Calculated properties

Crystal & Case & Method & Remark & Isotropic ³¹P hyperfine coupling a [MHz] & Axial ³¹P hyperfine coupling b (A∥ = a + 2b) [MHz] \\
\hline
indium monophosphide & P$_\text{In}$–P$_\text{In}$ pair, charge +1, spin 1/2, about C1 symmetry, nucleus: P with 3 In at 2.55 to 2.56 Å and 1 P at 2.63 Å, with the most spin & DD-PBE0 on HSE06 geometries & this charge is never the stable one; the isotropic part lacks core polarization & 853 & 84.6 \\
gallium monophosphide & Ga$_\text{P}$ center, charge -1, spin 1/2, about Cs symmetry, nucleus: P with 4 Ga at 2.35 to 2.37 Å, 3.97 Å from the atom with the most spin & DD-PBE0 on HSE06 geometries & the isotropic part lacks core polarization & 33.8 & 11.7 \\
sinoite (disilicon dinitride oxide) & Al$_\text{Si}$–P$_\text{Si}$ pair, charge -1, spin 1/2, about C1 symmetry, nucleus: P with 1 O at 1.61 Å and 3 N at 1.71 to 1.89 Å, part of the defect and with the most spin & HSE06 hybrid DFT & this charge is never the stable one; the isotropic part lacks core polarization & 2836 & 118 \\